r2SCAN+rVV10 run on monoclinic Bi₃Se₂S₂Cl (space group C2/m) finished: distance to the convex hull = 27 meV/atom, E_coh = 3.13 eV per atom, mass density = 7.08 g/cc, formation energy E_f calculated with spin–orbit coupling (SOC) = -0.452 eV per atom